DFT results

Formula  Functional  Remark  E_b for neutral defects (isolated defects minus complex) [eV]
Mo on W's site beside O on Se's site in free-standing monolayer 2H-WSe2  HSE06 hybrid DFT  not checked against measurements  -0.07